First-principles data

m-hafnium oxide, point defect Pd_{Hf}, charge +1, spin 1/2, about C1 symmetry, nucleus: Hf with 7 O at 2.04 to 2.26 Å, 4.73 Å from the atom with the most spin / DD-PBE0 on HSE06 geometries / net spin on the atom (in its Voronoi cell): 0.001 electrons
CH3CCH(ads) → CH3CC(ads) + H(ads) on Al-terminated D023-ZrAl3(110) / rev-vdW-DF2 (remark: this method missed its lab check) / activation barrier from the adsorbed reactant: 1.73 eV / energy of the transition state relative to the gas-phase reactant: -0.64 eV
corundum (alumina), Ge_{Al}-Cl_{O} pair, charge -1, spin 1/2, about C1 symmetry, nucleus: O with 3 Al at 1.78 to 1.88 Å, 2.84 Å from the atom with the most spin / HSE06 hybrid DFT / principal ¹⁷O hyperfine value (smallest in size): -18.5 MHz / principal ¹⁷O hyperfine value (middle in size): -18.6 MHz / principal ¹⁷O hyperfine value (largest in size): -30.2 MHz / core-polarization part of the isotropic ¹⁷O hyperfine coupling: 2.67 MHz
amorphous Si3N4 with 4.3 NH2 and 4.3 NH per nm², O atom (in a molecule with no bond to the surface; bonded to C; accepting an H bond from N) of intact adsorbed acetic acid, coverage 0.86 per nm² / PBEsol ΔSCF on r2SCAN+rVV10 geometries (remark: not checked against measurements; one small patch, and a learned potential made the glass; the surface is metastable, as it has a lower form) / core-level O 1s binding-energy shift (relative to O bonded to C in gaseous AcOH): -2.29 eV
SiH3N(CH3)2 adsorbed on Si-terminated tetragonal MoSi2(112) precovered with 19.4 Mo per nm², 1.24 nm² cell / rev-vdW-DF2 (remark: the surface itself rearranges; the layer rearranges into a lower form than its reference; an adsorbed state may be short-lived; it may split as it lands) / net Bader charge on the adsorbate: -0.70 e / work function change on adsorption: -0.17 eV / highest harmonic wavenumber of the adsorbate: 3039 cm-1
adsorbate-free GaSb(110), recoil ejection of Sb from the surface, 1.58 nm² slab at 0 K, outermost Sb launched along the outward normal, 3 bonds to substrate Ga / r2SCAN+rVV10 on r2SCAN geometries (remark: not checked against measurements) / frozen-atom removal energy (to take neutral Sb far away with every atom frozen): 5.35 eV
F-terminated Si(100)-(2×1) (one F per dimer atom), N atom (in C8H24N4Ta; bonded to 2 C and Ta; N-C 1.44 to 1.45 Å, N-Ta 2.04 Å; one of 2 alike) of reacted Ta(NMe2)5 (split into C8H24FN4Ta (with F from the slab, with no bond to the surface) and C2H6N (on Si)), surface coverage 0.85 nm⁻² / r2SCAN ΔSCF on r2SCAN+rVV10 geometries (remark: its lab check passed, but had no case like this; other products may be lower) / core-level N 1s binding energy (from the vacuum level of the adsorbate-free surface, calibrated to one measured line): 403.13 eV
interstitial H atom near the interface of Al2O3 with In0.5Ga0.5As(110), 8.0 Å into the In0.5Ga0.5As from interface 2, the lower (110) face of In0.5Ga0.5As against Al2O3, bonded to 1 As at charge +1, bonded to 1 Ga at charge -1, Fermi level at the VBM of In0.5Ga0.5As, against H2 molecules / HSE06 hybrid DFT (remark: one site in one model; not checked against measurements) / formation energy (charge +1): 0.68 eV / formation energy (charge 0): 1.75 eV / formation energy (charge -1): 2.09 eV